r2SCAN+U run on lithium cobalt indium fluoride LiCoInF₆ [P4₂nm] finished: E_form = -2.76 eV per atom